First-principles data

Compound & Space group & Method & Remark & Result \\
\hline
orthorhombic Ir$_3$Si$_4$(100)/orthorhombic SrHfO$_3$(010) junction, fit 2 & - & r2SCAN+rVV10 & this method failed a lab check: work of separation & work of separation 1.81 J m-2 \\
cubic NiAl(110) contact on hexagonal BeO(10$\bar{1}$0) & - & r2SCAN+rVV10 with HSE06 band edges & this method failed a lab check: a barrier's change between two metals on one substrate & φ$_{Bn}$ 5.08 eV; φ$_{Bp}$ 4.52 eV \\
MoZnAl2 & I-4m2 & DFT (r2SCAN) & - & average volume per atom 14.5 Å³/atom \\
orthorhombic Cu$_2$ZnSiS$_4$(010)/trigonal Hf$_2$N$_2$S(0001) interface & - & r2SCAN+rVV10 with HSE06 band edges & - & valence band offset of Cu$_2$ZnSiS$_4$ with respect to Hf$_2$N$_2$S 0.142 eV; conduction band offset of Cu$_2$ZnSiS$_4$ with respect to Hf$_2$N$_2$S 1.09 eV \\
monolayer GeSe on 1T-TaS2 & - & r2SCAN+rVV10 & - & energy per unit area to separate the interface into unrelaxed slabs 0.361 J m-2; height of the monolayer above the substrate surface 3.14 Å; contact work function 5.19 eV \\
Pd deposited on InGaP$_2$(001) & - & r2SCAN with HSE06 band edges & this method failed a lab check: a barrier's change between two contacts on one III–V crystal; this method failed a lab check: a barrier's change between two nitrides or other such compounds on Si or Ge & φ$_{Bn}$ 0.897 eV; φ$_{Bp}$ 0.837 eV \\
cubic NdHg(110) contact on rhombohedral RbErO$_2$(10$\bar{1}$4) & - & r2SCAN+rVV10 with HSE06 band edges & this method failed a lab check: a barrier's change between two metals on one substrate; 4f levels left out & φ$_{Bn}$ 0.908 eV; φ$_{Bp}$ 4.18 eV \\
ML TiS$_3$/TiN(110) interface & - & r2SCAN+rVV10 & the sheet didn't stay whole & energy per unit area to separate the interface into unrelaxed slabs 2.83 J m-2; height of the monolayer above the substrate surface 2.38 Å; contact work function 3.07 eV; ΔE$_{vac}$ on adding the sheet 1.94 eV \\
VSi2 on CdSe(0001) & - & r2SCAN with HSE06 band edges & this method failed a lab check: a barrier's change between two contacts on one III–V crystal; this method failed a lab check: a barrier's change between two nitrides or other such compounds on Si or Ge & φ$_{Bn}$ -0.343 eV; φ$_{Bp}$ 1.76 eV \\
TaTe$_6$Zr$_2$ & C2/m & DFT (r2SCAN) & - & E$_{form}$ -0.82 eV/atom \\
orthorhombic PtF$_4$(010)/tetragonal PbClF(001) junction, fit 2 & - & r2SCAN+rVV10 & - & work of separation 0.494 J m-2; minimum atom–atom distance between film and substrate 2.30 Å; dipole-induced potential shift at the interface 2.66 eV \\
I4/m Nb5Te4(110) on P63/mmc WB2(10-12) & - & r2SCAN+rVV10 & - & work of separation 1.44 J m-2; minimum atom–atom distance between film and substrate 2.20 Å; contact potential V$_c$ -0.748 eV \\